Calculated properties

With HSE06 + spin-orbit coupling, we obtain for CdSe/Zn0.25Mg0.75Se0.625Te0.375 on Zn0.125Cd0.875Se(001) an electron barrier from the first layer into the second of 1.20 eV, a hole barrier from the first layer into the second of 0.00418 eV, a calculated first layer's gap of 1.37 eV and a calculated second layer's gap of 2.58 eV.
Calculations on the junction between InxGa1−xAs (x = 0.75) and InxAl1−xP (x = 0.6875), strained to InP (001) with HSE06 + spin-orbit coupling yield an electron barrier from the first layer into the second of 0.845 eV, a hole barrier from the first layer into the second of 0.542 eV, a calculated first layer's gap of 0.448 eV and a calculated second layer's gap of 1.83 eV.
With HSE06 + spin-orbit coupling, we obtain for In0.6875Ga0.3125As/In0.6875Al0.3125As0.125P0.875 on In0.75Al0.25As(001) an electron barrier from the first layer into the second of 0.776 eV, a hole barrier from the first layer into the second of 0.345 eV, a calculated first layer's gap of 0.405 eV and a calculated second layer's gap of 1.53 eV.
With HSE06 + spin-orbit coupling, we obtain for the junction between Ge1−xSnx (x = 0.09375) and Ge1−xSnx (x = 0.125), strained to Ge (110) an electron barrier from the first layer into the second of -0.0405 eV, a hole barrier from the first layer into the second of -0.0582 eV, a calculated first layer's gap of 0.364 eV and a calculated second layer's gap of 0.266 eV.
Calculations on the junction between InxGa1−xN (x = 0.25) and AlxGa1−xN (x = 0.5625), strained to GaN (0001) with HSE06 + spin-orbit coupling yield an electron barrier from the first layer into the second of 1.32 eV, a calculated first layer's gap of 2.30 eV and a calculated second layer's gap of 4.22 eV.
Calculations on the junction between Ge1−xSnx (x = 0.0625) and Si1−xGex (x = 0.375), strained to Si0.375Ge0.625 (001) with HSE06 + spin-orbit coupling yield an electron barrier from the first layer into the second of -0.324 eV, a hole barrier from the first layer into the second of 0.674 eV, a calculated first layer's gap of 0.500 eV and a calculated second layer's gap of 0.849 eV.
Calculations on the junction between Si1−xGex (x = 0.875) and Si1−xGex (x = 0.0625), strained to Si (001) with HSE06 + spin-orbit coupling yield an electron barrier from the first layer into the second of -0.314 eV, a hole barrier from the first layer into the second of 0.853 eV, a calculated first layer's gap of 0.534 eV and a calculated second layer's gap of 1.07 eV.
Calculations on the junction between InxGa1−xAs (x = 0.6875) and AlAs1−xSbx (x = 0.4375), strained to InP (001) with HSE06 + spin-orbit coupling yield an electron barrier from the first layer into the second of 0.948 eV, a hole barrier from the first layer into the second of 0.127 eV, a calculated first layer's gap of 0.477 eV and a calculated second layer's gap of 1.55 eV.